First-principles data

orthorhombic CsGaP(1 0 0) slab (Immm, No. 71), 3.8 Å thick film by LDA → electron affinity 2.2 eV
monoclinic InSb₃Se₆(0 1 0) slab (P2₁/m, No. 11), 8.2 Å thick film by HSEsol → electron affinity 4.0 eV